Simulation summary

Formula	Space group	Functional	Result
Bi6O5F8	P1, #1	r2SCAN shifted to the HSE06 gap	static index of refraction (electronic only) 2.07; ε_∞ 4.27; refractive index at a wavelength of 589 nm 2.12; long-wavelength refractive-index anisotropy 0.069; birefringence (λ = 589 nm) 0.077; V-number 27
ordered In0.5Ga0.5S	I4/mcm, #140	r2SCAN shifted to the HSE06 gap	static index of refraction (electronic only) 3.04; ε_∞ 9.23; refractive index at a wavelength of 589 nm 2.93; long-wavelength refractive-index anisotropy 0.829; birefringence (λ = 589 nm) 0.097; direct optical absorption onset E_onset at 1 μm⁻¹ 1.52 eV
BiCdS2Cl	Pnma, #62	r2SCAN shifted to the HSE06 gap	static index of refraction (electronic only) 2.69; ε_∞ 7.25; refractive index at a wavelength of 589 nm 2.93; long-wavelength refractive-index anisotropy 0.221; birefringence (λ = 589 nm) 0.317; V-number 8.7
CrTiVO6	P42nm, #102	r2SCAN+U shifted to the HSE06 gap	static index of refraction (electronic only) 2.79; ε_∞ 7.76; refractive index at a wavelength of 589 nm 3.47; long-wavelength refractive-index anisotropy 0.166; birefringence (λ = 589 nm) 0.031; direct optical absorption onset E_onset at 1 μm⁻¹ 1.96 eV
Sr5Ge2N6	C2/c, #15	r2SCAN shifted to the HSE06 gap	static index of refraction (electronic only) 2.24; ε_∞ 5.00; refractive index at a wavelength of 589 nm 2.35; long-wavelength refractive-index anisotropy 0.036; birefringence (λ = 589 nm) 0.052; direct optical absorption onset E_onset at 1 μm⁻¹ 2.94 eV
Na3Pr2SmSe6	C2/m, #12	r2SCAN+rVV10 shifted to the HSE06 gap	static index of refraction (electronic only) 2.40; ε_∞ 5.74; refractive index at a wavelength of 589 nm 2.58; long-wavelength refractive-index anisotropy 0.137; birefringence (λ = 589 nm) 0.185; direct optical absorption onset E_onset at 1 μm⁻¹ 3.26 eV
BiMgS2Cl	C2/m	r2SCAN shifted to the HSE06 gap	static index of refraction (electronic only) 2.53; ε_∞ 6.41; refractive index at a wavelength of 589 nm 2.71; long-wavelength refractive-index anisotropy 0.254; birefringence (λ = 589 nm) 0.337; V-number 11
Na2ZrI6	R-3, #148	r2SCAN+rVV10 shifted to the HSE06 gap	static index of refraction (electronic only) 2.17; ε_∞ 4.69; refractive index at a wavelength of 589 nm 2.37; long-wavelength refractive-index anisotropy 0.028; birefringence (λ = 589 nm) 0.061; direct optical absorption onset E_onset at 1 μm⁻¹ 2.73 eV
C12H18BrN4O3Re	P-1, #2	r2SCAN+rVV10 shifted to the HSE06 gap	static index of refraction (electronic only) 1.80; ε_∞ 3.23; refractive index at a wavelength of 589 nm 1.84; long-wavelength refractive-index anisotropy 0.108; birefringence (λ = 589 nm) 0.126; V-number 25
CuZnTi(PO4)3	R3c, #161	r2SCAN shifted to the HSE06 gap	static index of refraction (electronic only) 2.03; ε_∞ 4.13; refractive index at a wavelength of 589 nm 2.34; long-wavelength refractive-index anisotropy 0.017; birefringence (λ = 589 nm) 0.045; direct optical absorption onset E_onset at 1 μm⁻¹ 2.46 eV
C6H4N4O2Zn	P212121, #19	r2SCAN+rVV10 shifted to the HSE06 gap	static index of refraction (electronic only) 1.79; ε_∞ 3.20; refractive index at a wavelength of 589 nm 1.83; long-wavelength refractive-index anisotropy 0.391; birefringence (λ = 589 nm) 0.432; V-number 25
ZnTiSn(PO4)3	R3c, #161	r2SCAN+U shifted to the HSE06 gap	static index of refraction (electronic only) 1.70; ε_∞ 2.88; refractive index at a wavelength of 589 nm 1.72; long-wavelength refractive-index anisotropy 0.030; birefringence (λ = 589 nm) 0.031; direct optical absorption onset E_onset at 1 μm⁻¹ 2.97 eV